Simulation summary

crystal & symmetry & theory & mean atomic volume [Å3/atom] \\
\hline
Sn$_{2}$Ni$_{2}$La & I4/mmm & r²SCAN & 21 \\
InY$_{3}$O$_{6}$ & Cmc2$_{1}$ & r²SCAN & 14 \\
epsilon-FeSi & P213 & r²SCAN & 11 \\
NiCuNa$_{2}$F$_{7}$ & Imma & r2SCAN+U & 12 \\
Sn$_{2}$PtPdTi$_{2}$ & Pm & r²SCAN & 20 \\
Y$_{4}$GeAs$_{2}$ & I$\bar{4}$2d & r²SCAN & 24 \\
RhThGeH & P4/nmm & r²SCAN & 16 \\
GaTlI$_{4}$ & P2$_{1}$/c & r2SCAN+rVV10 & 41 \\
Al$_{2}$Nb$_{3}$ & P4/mbm & r²SCAN & 17 \\
AlCr2S4 & Fd-3m & r²SCAN & 18 \\
Ag$_{2}$TlCs$_{2}$Br$_{7}$ & I4/mmm & r2SCAN+rVV10 & 33 \\
AgPdSb$_{4}$ & P2$_{1}$/c & r²SCAN & 24 \\